Calculated properties

Task: estimate the PBEsol result for KNbS₃ (R3m).
Answer: calculated band gap 0.46 eV

Q: What does PBEsol give for GeSi₂N₄ (Pm)?
A: The volume is 11.1 Å³ per atom.